DFT results

- threefold-coordinated F adjacent to Y in 3 nm HfO₂ on 1.4 nm SiO₂: VASP (PBEsol, Makov-Payne) BE 0.518 eV, log₁₀ of the threshold voltage shift ΔVth in mV -0.684, log₁₀[Jg/(A/cm²)] -3.99, log₁₀ of the random telegraph noise (RTN) in µV 2.25